Simulation summary

r2SCAN meta-GGA gives olivine Fe2SiS4 an energy of formation of -0.6 eV per atom.

HSE06 hybrid DFT gives Au2SiS3 [P2_1/c] a calculated least direct gap of 2.97 eV.

HSE06 hybrid DFT predicts that monoclinic La2SiO5 has a lattice thermal conductivity in its best direction at 300 K by the Boltzmann equation in HSE06 of 3.46 W/(m K).

HSE06 hybrid DFT predicts that Al4SiC4 [Pnma] (temperature: 300) has a mean lattice thermal conductivity with one isotope of each element at 300 K by the Boltzmann equation in HSE06 of 21.28 W/(m K), a share of the heat-carrying phonons' scattering that is by four-phonon collisions at 300 K by the Boltzmann equation in HSE06 of 4.6 % and a free path beyond which half of the heat is carried at 300 K by the Boltzmann equation in HSE06 of 74.5 nm.

r2SCAN+rVV10 gives CsZnBi [P4/nmm] a volume of 35 Å³ per atom.

r2SCAN+rVV10 gives stannite-type CdCu2GeTe4(001) surface an ionization potential of 4.8 eV.

HSE06 hybrid DFT gives olivine-type Al2MgS4 a complexity factor of the holes in HSE06 of 3.7, a hole mass in HSE06, in the lightest direction of 1.41 mₑ, a hole mass in HSE06, in the heaviest direction of 3.06 mₑ, a least vertical distance from the holes' band to the next, near its edge, in HSE06 of 0.00 eV, an assured complexity factor of the holes in HSE06 of 3.7 and an assured density-of-states mass of the holes in HSE06 of 4.18 mₑ.

Boltzmann equation in PET-MAD, on a structure that the potential relaxed and DFT didn't gives ZnMgTeSe [R3m] (temperature: 300) a mean lattice thermal conductivity at 300 K by the Boltzmann equation in a learned potential of 15.48 W/(m K), a lattice thermal conductivity in its best direction at 300 K by the Boltzmann equation in a learned potential of 16.51 W/(m K), a lattice thermal conductivity in its worst direction at 300 K by the Boltzmann equation in a learned potential of 13.42 W/(m K), a ratio of the best direction's lattice thermal conductivity to the worst's at 300 K by the Boltzmann equation in a learned potential of 1.23, a mean lattice thermal conductivity with one isotope of each element at 300 K by the Boltzmann equation in a learned potential of 16.34 W/(m K) and a mean width of the phonons, as a share of their frequency, at 300 K by the Boltzmann equation in a learned potential of 0.74 %.

r2SCAN meta-GGA gives L12 Pt3Mn [Pm-3m] a redness a* less yellowness b* of 9.6.

an optimally tuned hybrid with spin-orbit coupling gives Zr3GeO8 [I-42m] a calculated band gap of 6.3 eV.

r2SCAN meta-GGA predicts that ScNa3Br6 [P-31c] has a lattice thermal conductivity in its best direction at 300 K by the Boltzmann equation in r2SCAN of 0.58 W/(m K).

HSE06 hybrid DFT predicts that ScCuSrS3 [Cmcm] has a net moment of 0.0 μB per atom.

HSE06 hybrid DFT predicts that kesterite ZnAg2SiSe4 has a net moment of 0.0 μB per atom.

r2SCAN meta-GGA gives HfSn2 [P6222] a density of 10.34 g/cm³, an energy above competing phases of -2 meV/atom, a cohesive energy of 4.56 eV/atom and a states at Fermi level of 0.38 per eV per atom.

DFT (PBEsol) predicts that Zr5Sb3O [P6_3/mcm] has a shear modulus of 64 GPa and a Young's modulus of 165 GPa.

r2SCAN+U predicts that karrooite (Ti2MgO5) [Cmcm] (temperature: 300) has a lattice thermal conductivity along c at 300 K by the Boltzmann equation in r2SCAN+U of 10.56 W/(m K).